- LiBaPt3Ga (Amm2, No. 38): DFT (r2SCAN) heat of formation -0.73 eV per atom
- NaMgAs (R-3m): r²SCAN+rVV10 heat of formation -0.77 eV per atom
- NaCu3S3 (P-6m2, No. 187), no spin: DFT (r2SCAN) heat of formation -0.45 eV per atom
- LaRh4Sn12 (Im-3): DFT (LDA) heat of formation -0.36 eV per atom
- KAlSiO4 (R-3, No. 148): DFT (r2SCAN) heat of formation -2.94 eV per atom [measured: KAlSiO4 (kaliophilite): formation enthalpy = -2121.3 kJ/mol (298 K)]
- NaBF4 (I-42m): DFT (r2SCAN) heat of formation -3.17 eV per atom [measured: NaBF4 (Cmcm): formation enthalpy = -1843.5 kJ/mol (298 K)]
- Na4BaO3 (I-4m2): DFT (r2SCAN) heat of formation -1.67 eV per atom
- CsPt2Ga2 (I4/mmm): DFT (r2SCAN) heat of formation -0.41 eV per atom
- Fe2OF4 (I4/mmm, No. 139): r²SCAN+U heat of formation -2.29 eV per atom
- Cr2IrB2 (Cmmm, No. 65), no spin: DFT (r2SCAN) heat of formation -0.29 eV per atom
- ScGa(BO3)2 (R-3, No. 148): DFT (r2SCAN) heat of formation -2.81 eV per atom
- As8S14 (P-1): r²SCAN+rVV10 heat of formation -0.07 eV per atom
- RaBaFeWO6 (I-4m2, No. 119): r²SCAN+U heat of formation -2.63 eV per atom
- Cu2CdSe6 (Pmn21), no spin: DFT (r2SCAN) heat of formation -0.21 eV per atom
- CmCuPO (P4/nmm, No. 129): DFT (r2SCAN) heat of formation -1.82 eV per atom
- PmLuO3 (R3c, No. 161): DFT (r2SCAN) heat of formation -3.74 eV per atom
- W2Te3S (Cm, No. 8): r²SCAN+rVV10 heat of formation -0.27 eV per atom
- SrIrBe (Imma): DFT (r2SCAN) heat of formation -0.05 eV per atom
- Y12Pd2Pb3 (I4/mmm, No. 139): DFT (r2SCAN) heat of formation -0.47 eV per atom
- La2Ni17 (R-3m, No. 166): DFT (r2SCAN) heat of formation -0.12 eV per atom
- SrHfN2 (P4/nmm, No. 129): DFT (PBE) heat of formation -1.36 eV per atom
- U2Pt2In (P4/mbm, No. 127), no spin: DFT (r2SCAN) heat of formation -0.49 eV per atom
- K2Cd2InP3 (Amm2, No. 38): HSEsol heat of formation -0.26 eV per atom
- Re3P (I-42m): DFT (PBE) heat of formation -0.04 eV per atom